First-principles data

| formula | space group | experimental value | method | remark | result |
|---|---|---|---|---|---|
| rhombohedral NiCr3Ru4(BO3)8 | R-3, No. 148 | - | DFT-r2SCAN | - | energy relative to competing phases 35 meV per atom; DOS at the Fermi level 0.32 per eV per atom |
| triclinic HgCdZn(SH)S2Cl (0 0 1) surface | P-1, No. 2 | - | r2SCAN+rVV10 | about 1.2 eV less on a face of like energy | depth of the conduction band minimum below the vacuum level in semilocal DFT 5.35 eV; semilocal ionisation potential IP = E_vac − EV 7.15 eV |
| orthorhombic IrTaO4 | Fdd2, No. 43 | - | DFT-HSE06 | - | net spin moment 0.00 μB per atom |
| orthorhombic Bi2Ti2O7 | Ima2, No. 46 | Bi2Ti2O7 (Fd-3m): band gap = 2.9 eV (powder) | DFT-HSE06 | - | computed bandgap 3.75 eV |